DFT results

Formula  Symmetry  Theory  Result
Fe5SiGe2  I4/mmm  MACE-MPA-0 (machine-learned potential)  G_H 86.61 GPa; Young's modulus E in the Hill approximation 225.0 GPa; highest Γ-point phonon frequency of the simulation cell 303.3 1/cm; energy relative to the composition-weighted average of Fe5Si3 and Fe5Ge3 in their Im-3m forms 18.45 meV per atom; Voigt-Reuss-Hill Poisson ratio ν_VRH 0.299; v_L (polycrystal) 6.091 km s⁻¹
ZrAu4  I4/mmm  PET-OMAD-S (machine-learned potential)  G_H 29.68 GPa; Young's modulus E in the Hill approximation 83.68 GPa; Voigt-Reuss-Hill Poisson ratio ν_VRH 0.410
Y2CoInGa  Cm  PET-OMat-S (machine-learned potential)  G_H 21.69 GPa; Young's modulus E in the Hill approximation 58.73 GPa; highest Γ-point phonon frequency of the simulation cell 207.6 1/cm; Voigt-Reuss-Hill Poisson ratio ν_VRH 0.354; v_L (polycrystal) 3.898 km s⁻¹; transverse sound velocity v_t of the polycrystalline aggregate 1.853 km s⁻¹
GeSi8C  Cm  PBEsol  G_H 67.04 GPa; Young's modulus E in the Hill approximation 164.7 GPa; Voigt-Reuss-Hill Poisson ratio ν_VRH 0.228; theoretical Vickers hardness (H_v, empirical model) 10.12 GPa
V8Co  I4/mmm  MEAM (force field)  G_H 54.12 GPa; Young's modulus E in the Hill approximation 145.8 GPa; elastic tensor component C11 234.4 GPa; elastic tensor component C12 123.0 GPa; elastic tensor component C13 120.1 GPa; elastic tensor component C33 237.0 GPa
InAl5Se5S  Cm  PET-OMAD-S+D3(BJ) (machine-learned potential)  G_H 21.03 GPa; Young's modulus E in the Hill approximation 53.33 GPa; highest Γ-point phonon frequency of the simulation cell 452.3 1/cm; Voigt-Reuss-Hill Poisson ratio ν_VRH 0.268
Mg2Hg4MnZnTe8  I-42m  MACE-MPA-0 (machine-learned potential)  G_H 14.15 GPa; Young's modulus E in the Hill approximation 37.61 GPa; highest Γ-point phonon frequency of the simulation cell 235.8 1/cm; energy relative to the composition-weighted average of MgHg2ZnTe4 and MgHg2MnTe4 in their P-4m2 forms -2.033 meV per atom; Voigt-Reuss-Hill Poisson ratio ν_VRH 0.329; v_L (polycrystal) 3.065 km s⁻¹
Mg2Cd2ZnS5  Cm  PBEsol  G_H 20.04 GPa; Young's modulus E in the Hill approximation 54.31 GPa; Voigt-Reuss-Hill Poisson ratio ν_VRH 0.355; v_L (polycrystal) 4.933 km s⁻¹; transverse sound velocity v_t of the polycrystalline aggregate 2.340 km s⁻¹
BeTl2GeTe4  I-42m  PET-OMat-S (machine-learned potential)  G_H 11.23 GPa; Young's modulus E in the Hill approximation 28.96 GPa; elastic tensor component C11 34.15 GPa; elastic tensor component C12 14.28 GPa; elastic tensor component C13 13.11 GPa; elastic tensor component C33 63.28 GPa
Ag21AlSn2  Immm  MACE-MPA-0 (machine-learned potential)  G_H 20.63 GPa; Young's modulus E in the Hill approximation 56.67 GPa; highest Γ-point phonon frequency of the simulation cell 172.2 1/cm; energy relative to the composition-weighted average of Ag7Al and Ag7Sn in their Fm-3m forms -3.216 meV per atom; Voigt-Reuss-Hill Poisson ratio ν_VRH 0.373; v_L (polycrystal) 3.269 km s⁻¹
Sc2SbSe  P-6m2  PET-OMat-S (machine-learned potential)  G_H 38.88 GPa; Young's modulus E in the Hill approximation 98.60 GPa; elastic tensor component C11 102.6 GPa; elastic tensor component C12 37.04 GPa; elastic tensor component C13 60.90 GPa; elastic tensor component C33 132.1 GPa
RuRh2Pt  P4mm  MACE-MPA-0 (machine-learned potential)  G_H 139.7 GPa; Young's modulus E in the Hill approximation 360.0 GPa; elastic tensor component C11 496.0 GPa; elastic tensor component C12 145.6 GPa; elastic tensor component C13 213.9 GPa; elastic tensor component C33 411.1 GPa
YScTa2Ir4P4  Pm  PET-OMAD-S (machine-learned potential)  G_H 50.56 GPa; Young's modulus E in the Hill approximation 137.4 GPa; highest Γ-point phonon frequency of the simulation cell 322.0 1/cm; Voigt-Reuss-Hill Poisson ratio ν_VRH 0.359; v_L (polycrystal) 4.602 km s⁻¹; transverse sound velocity v_t of the polycrystalline aggregate 2.159 km s⁻¹
Al2SbP  P-4m2  SOGGA11  G_H 31.69 GPa; Young's modulus E in the Hill approximation 82.52 GPa; energy relative to the composition-weighted average of AlP and AlSb in their F-43m forms 68.87 meV per atom; Voigt-Reuss-Hill Poisson ratio ν_VRH 0.302; v_L (polycrystal) 5.652 km s⁻¹; transverse sound velocity v_t of the polycrystalline aggregate 3.010 km s⁻¹
Ca2BiSbO7  Imma  SevenNet-0 (machine-learned potential)  G_H 64.59 GPa; Young's modulus E in the Hill approximation 163.7 GPa; highest Γ-point phonon frequency of the simulation cell 751.0 1/cm; energy relative to the composition-weighted average of Ca2Bi2O7 and Ca2Sb2O7 in their Imma forms 21.36 meV per atom; Voigt-Reuss-Hill Poisson ratio ν_VRH 0.268; v_L (polycrystal) 6.002 km s⁻¹
Fe3NiB2  Fmm2  PET-OMat-S (machine-learned potential)  G_H 112.6 GPa; Young's modulus E in the Hill approximation 289.2 GPa; highest Γ-point phonon frequency of the simulation cell 523.3 1/cm; Voigt-Reuss-Hill Poisson ratio ν_VRH 0.285; v_L (polycrystal) 7.001 km s⁻¹; transverse sound velocity v_t of the polycrystalline aggregate 3.842 km s⁻¹
BeZn3SeTe3  Cm  HSE06  G_H 27.95 GPa; Young's modulus E in the Hill approximation 71.31 GPa; Voigt-Reuss-Hill Poisson ratio ν_VRH 0.276; v_L (polycrystal) 4.101 km s⁻¹; transverse sound velocity v_t of the polycrystalline aggregate 2.282 km s⁻¹; Debye temperature derived from elastic moduli 256.1 K
In4NP2As  Cm  PET-MAD-S 1.6 (machine-learned potential)  G_H 32.81 GPa; Young's modulus E in the Hill approximation 85.58 GPa; Voigt-Reuss-Hill Poisson ratio ν_VRH 0.304; theoretical Vickers hardness (H_v, empirical model) 4.954 GPa; v_L (polycrystal) 4.641 km s⁻¹; transverse sound velocity v_t of the polycrystalline aggregate 2.462 km s⁻¹
La3Al4Ge2  C2/m  PET-OMat-S (machine-learned potential)  G_H 49.69 GPa; Young's modulus E in the Hill approximation 119.5 GPa; Voigt-Reuss-Hill Poisson ratio ν_VRH 0.202; v_L (polycrystal) 5.112 km s⁻¹; transverse sound velocity v_t of the polycrystalline aggregate 3.124 km s⁻¹; Debye temperature derived from elastic moduli 354.7 K
La3Y2LuO9  P3m1  MACE-MPA-0+D3(BJ) (machine-learned potential)  G_H 30.53 GPa; Young's modulus E in the Hill approximation 82.84 GPa; elastic tensor component C11 126.2 GPa; elastic tensor component C12 86.86 GPa; elastic tensor component C13 45.60 GPa; elastic tensor component C33 281.0 GPa
SrLaIn  P6_3/mmc  PET-MAD-S 1.6 (machine-learned potential)  G_H 24.89 GPa; Young's modulus E in the Hill approximation 60.23 GPa; elastic tensor component C11 74.61 GPa; elastic tensor component C12 27.48 GPa; elastic tensor component C13 14.65 GPa; elastic tensor component C33 55.50 GPa
Ca2Nb2O7  C2/m  MACE-MPA-0 (machine-learned potential)  G_H 24.39 GPa; Young's modulus E in the Hill approximation 66.08 GPa; Voigt-Reuss-Hill Poisson ratio ν_VRH 0.355; v_L (polycrystal) 5.626 km s⁻¹; transverse sound velocity v_t of the polycrystalline aggregate 2.669 km s⁻¹; Debye temperature derived from elastic moduli 350.0 K
Cs2SrCdAs2  P-4m2  PET-OMAD-S+D3(BJ) (machine-learned potential)  G_H 12.69 GPa; Young's modulus E in the Hill approximation 32.89 GPa; elastic tensor component C11 45.11 GPa; elastic tensor component C12 20.29 GPa; elastic tensor component C13 17.34 GPa; elastic tensor component C33 42.35 GPa
Cd3HgSSe3  Amm2  MACE-MPA-0 (machine-learned potential)  G_H 13.21 GPa; Young's modulus E in the Hill approximation 35.72 GPa; highest Γ-point phonon frequency of the simulation cell 233.7 1/cm; energy relative to the composition-weighted average of Cd4SSe3 and Hg4SSe3 in their Amm2 forms 5.313 meV per atom; Voigt-Reuss-Hill Poisson ratio ν_VRH 0.353; v_L (polycrystal) 3.194 km s⁻¹